DFT results

With r2SCAN meta-GGA, we obtain for O interstitial in amorphous In-Ga-O (In:Ga = 1:1) (at a site where it rests at charge 0 as a peroxide ion, with O bonded to In at 2.17 Å, In at 2.19 Å, and O bonded to Ga at 1.96 Å, Ga at 2.20 Å, In at 2.29 Å) (remark: a learned potential made the glass; not checked against measurements, and a related check on crystals missed; a single hole may be bound too weakly; one site in one model; includes a lasting rearrangement of the glass) a (-/2-) level relative to the valence band maximum of 0.53 eV.

With PW6B95-D3(BJ)//ωB97X-D3(BJ), we obtain for the gas-phase oxidative addition Pt(CH3)2(cod) + HBr → PtH(CH3)2(cod)Br (cod: 1,5-cyclooctadiene) (remark: the same calculation in ωB97M-V missed its lab check on transition metals' reaction enthalpies; the path may end in a higher isomer of the product) a reaction enthalpy ΔH_r (298 K) of -27.0 kJ mol⁻¹.

With optB88-vdW//rev-vdW-DF2, we obtain for the reaction CHC* → CH* + C* on Si/Ti-terminated C54-TiSi2(131) (axes a < b < c) (remark: the same calculation in rev-vdW-DF2 missed its lab check) an activation energy from the adsorbed reactant of 1.34 eV.

Calculations on HF2⁻-mediated Ge–O bond scission in the SiGe model cluster Ge(SiH3)3-OH in water (associative pathway, 3 additional explicit waters, etchant concentration 1 mol/L) with ωB97M-V/SMD//B3LYP-D4 (remark: this method missed its lab check) yield a ΔG of the reactant complex vs. separated reactants (25 °C) of 19.9 kJ mol⁻¹, a Gibbs free energy of the first transition state (Ge-F bond formation and 2 H transfers) relative to the separated reactants at 25 °C of 46.2 kJ mol⁻¹, a ΔG(INT) vs. separated reactants (adduct, 25 °C) of 18.5 kJ mol⁻¹ and a relative Gibbs energy of the post-reaction complex (25 °C, separated reactants as zero) of -5.7 kJ mol⁻¹.

With LC-ωPBE-D3(BJ)/SMD//B3LYP-D4, we obtain for the Si–O bond-breaking reaction of water with Si(OSiH3)3-OH (a cluster mimicking SiO2) promoted by aqueous ethane-1,2-diamine (associative alternative to the lowest reaction path identified, at 1 M etchant with 3 more explicit waters) (remark: this method missed its lab check) a free energy of activation ΔG_act (25 °C, max. rise from reactants or any prior minimum) of 60.1 kJ mol⁻¹.

Calculations on an In atom (bonded to 5 O; to 6 O without the defect; 2.39 Å from the defect) at an O vacancy (charge +2; the missing O was bonded to 2 In and 1 Zn; nearest metals In at 2.4 Å, Zn at 2.5 Å, In at 2.6 Å, In at 3.3 Å and In at 3.6 Å) in In-Ga-Zn oxide (amorphous, 10:1:1 metal atomic ratio) with r2SCAN meta-GGA (remark: not checked against measurements; a learned potential made the glass; the structure isn't a minimum in HSE06; includes a lasting rearrangement of the glass; without the cell's charged background, about 0.2 eV higher per unit of positive charge; with the core hole its sign may differ) yield an initial-state chemical shift of the In 1s binding energy from its mean in the defect-free film of 0.32 eV and a ΔE_B(In 1s, initial state) with respect to the same site in the defect-free cell of 0.27 eV.

Calculations on the reaction AlCH3(g) + H* → AlH(CH3)* (insertion in a surface bond) at a surface Al atom on hydrogen-covered AlN(0001) (0.75 ML H coverage, 1.00 nm² surface cell) with transition-state theory on RPBE//r²SCAN+rVV10 (remark: not checked against measurements) yield a log10 k_ads→TS (k in s⁻¹) at 1100 °C of 8.4, a log10 k_ads→TS (k in s⁻¹) at 1350 °C of 9.2 and a log10 k_ads→TS (k in s⁻¹) at 1600 °C of 9.7.

With HSE06 at r²SCAN's lattice, we obtain for the Ge_Si–P_Si complex in 4H-SiC (4H polytype, charge +1, Cs symmetry, atom: the defect's P, with 4 C as neighbours) a highest local vibrational mode (LVM) frequency with only this atom allowed to move of 529 cm-1.

With RPBE//rev-vdW-DF2, we obtain for RhCl(PF3)2* → RhCl(PF3)* + PF3* on CH3-precovered Rh(211) (7.9 CH3/nm²) (surface cell area 1.78 nm²) (remark: the layer rearranges into a higher form than its reference, and a lower one may exist; a pose with a barely broken bond is lower; an adsorbed state may be short-lived; the search may have missed a lower arrangement of the layer; only an estimate, as no saddle converged; the reactant is unbound in this method, so this means little) an activation energy from the adsorbed reactant of 0.13 eV.

Calculations on interstitial Ru in InAl3As4 in P-43m (an ordered alloy) with HSE06 hybrid DFT (remark: a lower state may be missing; this method missed its lab check on levels) yield a 0–0 transition energy for electron capture starting from charge state +1 of 1.29 eV, a reorganisation energy λ for electron capture by a centre of charge +1 of 0.22 eV, a mean phonon energy of the q → q − 1 electron-capture transition with q = +1 of 26 meV, a lower limit on the Huang–Rhys factor for electron capture by a center of charge +1 of 8.3, a classical electron capture barrier ΔE_b (initial charge +1) of 1.33 eV and a vertical emission energy for radiative electron capture by the +1 state of 1.08 eV.

With r²SCAN+rVV10, we obtain for a Sn atom (bonded to 4 N) of intact adsorbed Sn(NMe2)4 on 2×1-reconstructed Si(100) slab with both atoms of every dimer singly F-terminated (at a coverage of 0.85/nm²) (remark: at best metastable, as a reacted form is lower) a distance from Sn to its nearest bonded N neighbour of 2.00 Å, a max. Sn-N bond distance of 2.29 Å and a vertical offset Δz from the highest non-H atom of the pre-adsorption surface of 2.3 Å.

With DD-PBE0 on HSE06 geometries, we obtain for the Ga_Al–Zr_Al complex in sapphire (Al2O3) (charge 0, spin 1/2, about C1 symmetry, nucleus: Al with 6 O at 1.80 to 2.00 Å, 3.25 Å from the atom with the most spin) (remark: this charge is never the stable one; the isotropic part lacks core polarization) an isotropic ²⁷Al HFCC of 14.3 MHz and a ²⁷Al anisotropic hyperfine constant b (A∥ = a + 2b) of 0.80 MHz.